{"compound": "monoclinic ordered SnZnTe₀.₇₅Se₁.₂₅", "space_group": "No. 8", "method": "rev-vdW-DF2", "remark": "doubtful: a label or description may not fit the structure that was computed", "energy relative to the Cmm2 ordering with 58% unlike pairs [meV per atom]": -5.672}